First-principles data

Compound & Symmetry & Functional & Result \\
\hline
Sc3NiRh & P21/m & DFT (r2SCAN) & states at the Fermi level 0.64 per eV per atom \\
HfNiP & P6$_{3}$/mmc, No. 194 & DFT (r2SCAN) & calculated band gap with spin-orbit coupling 0.00 eV \\